Computed values

Calculations on N at the coincidence interface of Rh(111) with N-terminated WC-type TaN(0001) (1.00 nm² of interface per solute atom, surface cell ratio 16:13, relative rotation 13.9°, residual TaN strain 1.5% / 1.5%) with RPBE (remark: the same calculation in r2SCAN missed its lab check; an idealized interface, with no sites tried inside the TaN; the fracture surfaces are metastable) yield a Rice-Wang change in the work of separation per solute atom (negative if embrittling) (solute on the Rh fracture surface) of -1.79 eV. With RPBE, we obtain for Cl substituting for Al at the Σ3 (112)[1-10] symmetric tilt grain boundary in RuAl with the CsCl structure (area per solute atom of 0.87 nm²) (remark: not checked against measurements) a Rice-Wang change in the work of separation per solute atom (negative if embrittling) (solute at its most stable site on either fracture surface) of -3.44 eV. With RPBE, we obtain for Mn_Al at the Σ3 (111)[1-10] STGB in CsCl-type RhAl (area per solute atom of 0.61 nm²) (remark: not checked against measurements; the fracture surfaces are metastable) a Rice-Wang change in the work of separation per solute atom (negative if embrittling) (solute at its most stable site on either fracture surface) of -0.05 eV. Calculations on Sb_Si at the (011) twin boundary in C54 TiSi2 (1 solute atom per 1.13 nm², axes chosen with a < b < c) with r2SCAN meta-GGA (remark: not checked against measurements) yield a Rice-Wang change in the work of separation per solute atom (negative if embrittling) (solute at its most stable site on either fracture surface) of -1.78 eV, a change in the work of separation per area (solute at its most stable site on either fracture surface) of -0.25 J/m² and a free-surface segregation energy from a substitutional site in bulk TiSi2 (negative if bound) (solute at its most stable site on either fracture surface) of -1.90 eV. With r2SCAN meta-GGA, we obtain for Co at the Cu/TaN coincidence phase boundary, (111) plane of Cu against the N-terminated (0001) plane of WC-type TaN (0.66 nm² of interface per solute atom, surface cell ratio 4:3, relative rotation 30°, residual TaN strain -0.6% / -0.6%) (remark: this method missed its lab check; an idealized interface, with no sites tried inside the TaN; the fracture surfaces are metastable) a Rice-Wang change in the work of separation per solute atom (negative if embrittling) (solute on the Cu fracture surface) of 0.41 eV and a change in the work of separation per area (solute on the Cu fracture surface) of 0.10 J/m². With RPBE, we obtain for C-doped Σ9 (221)[1-10] symmetric tilt grain boundary of fcc Rh (area per solute atom of 0.87 nm²) (remark: only its sign in r2SCAN was checked against measurements) a Rice-Wang change in the work of separation per solute atom (negative if embrittling) (solute at its most stable site on either fracture surface) of -0.32 eV. Calculations on Zn at the [1-10] Σ19 (116) symmetric tilt grain boundary in bcc Mo (area per solute atom of 0.61 nm²) with GGA-PBEsol (remark: only its sign in r2SCAN was checked against measurements) yield a Rice-Wang change in the work of separation per solute atom (negative if embrittling) (solute left where the cleavage finds it) of -0.76 eV. With GGA-PBEsol, we obtain for H in an interstitial site at the commensurate RuAl(110)/TiN(111) interface with N termination on the TiN side (1.64 nm² of interface per solute atom, surface cell ratio 13:21, relative rotation 11.3°, residual TiN strain 1.7% / -1.2%) (remark: the same calculation in r2SCAN missed its lab check; an idealized interface, with no sites tried inside the TiN) a Rice-Wang change in the work of separation per solute atom (negative if embrittling) (solute on the RuAl fracture surface) of -0.84 eV. Calculations on interstitial N at the coincidence interface of tetragonal MoSi2(110) with two sheets of graphene (one solute atom per 0.71 nm², matched at 4:13 surface cells, rotated by 13.9°, graphene strained by 2.1% and 1.8%) with r²SCAN+rVV10 (remark: the same calculation in r2SCAN missed its lab check; an idealized interface, with no sites tried inside the graphene) yield a Rice-Wang change in the work of separation per solute atom (negative if embrittling) (solute on the graphene fracture surface) of 5.63 eV and a change in the work of separation per area (solute on the graphene fracture surface) of 1.28 J/m². Calculations on Co in the fcc-Cu Σ9(111)/(-1-15)[1-10] asymmetric tilt GB (area per solute atom of 1.00 nm²) with RPBE (remark: only its sign in r2SCAN was checked against measurements) yield a Rice-Wang change in the work of separation per solute atom (negative if embrittling) (solute at its most stable site on either fracture surface) of -0.03 eV. Calculations on As substituting for Si at the coincidence interface of C54 TiSi2(001) with Ti-terminated TiN(111) (one solute atom per 1.38 nm², matched at 7:19 surface cells, rotated by 4.2°, TiN strained by -3.1% and -3.6%, with a the shortest axis and c the longest) with RPBE (remark: the same calculation in r2SCAN missed its lab check; an idealized interface, with no sites tried inside the TiN; the host has moments that may be an artifact; the interface was relaxed in a higher electronic state; the conductor would break within itself first) yield a Rice-Wang change in the work of separation per solute atom (negative if embrittling) (solute on the TiSi2 fracture surface) of -0.46 eV. With GGA-PBEsol, we obtain for Si at the coincidence interface of Mo(001) with TiN(001) (one solute atom per 0.79 nm², matched at 8:9 surface cells, rotated by 45°, TiN strained by -0.7% and -0.7%) (remark: the same calculation in r2SCAN missed its lab check; an idealized interface, with no sites tried inside the TiN) a Rice-Wang change in the work of separation per solute atom (negative if embrittling) (solute on the Mo fracture surface) of -0.04 eV. Calculations on As substituting for Si at the coincidence interface of C54 TiSi2(001) with bcc Ta(110) (solute areal density 1/(1.18 nm²), lattice-matched with 6:15 surface cells at a relative rotation of 10.7°, Ta lattice strained 1.6% and 0.2%, lattice parameters ordered a < b < c) with RPBE (remark: the same calculation in r2SCAN missed its lab check; an idealized interface, with no sites tried inside the Ta; the conductor would break within itself first) yield a Rice-Wang change in the work of separation per solute atom (negative if embrittling) (solute on the TiSi2 fracture surface) of -0.65 eV. Calculations on H in an interstitial site at the commensurate MoSi2(110)/TiN(111) interface, MoSi2 in its tetragonal form and TiN with Ti termination (0.71 nm² of interface per solute atom, surface cell ratio 4:9, relative rotation 0.1°, residual TiN strain 0.9% / 0.6%) with RPBE (remark: the same calculation in r2SCAN missed its lab check; an idealized interface, with no sites tried inside the TiN; the conductor would break within itself first) yield a Rice-Wang change in the work of separation per solute atom (negative if embrittling) (solute on the MoSi2 fracture surface) of -0.21 eV. Calculations on interstitial C at the MoSi2(110)/TaN(0001) coincidence interface (tetragonal MoSi2, N-terminated WC-type TaN) (0.71 nm² of interface per solute atom, surface cell ratio 4:9, relative rotation 0.1°, residual TaN strain 2.8% / 2.5%) with RPBE (remark: the same calculation in r2SCAN missed its lab check; an idealized interface, with no sites tried inside the TaN; the fracture surfaces are metastable) yield a Rice-Wang change in the work of separation per solute atom (negative if embrittling) (solute on the TaN fracture surface) of 1.07 eV. Calculations on substitutional Ag on Ni sites at the (110) twin boundary of MnP-type NiSi (area per solute atom of 0.68 nm²) with r2SCAN meta-GGA (remark: not checked against measurements; the fracture surfaces are metastable) yield a Rice-Wang change in the work of separation per solute atom (negative if embrittling) (solute at its most stable site on either fracture surface) of -1.53 eV, a change in the work of separation per area (solute at its most stable site on either fracture surface) of -0.36 J/m² and a free-surface segregation energy from a substitutional site in bulk NiSi (negative if bound) (solute at its most stable site on either fracture surface) of -1.93 eV.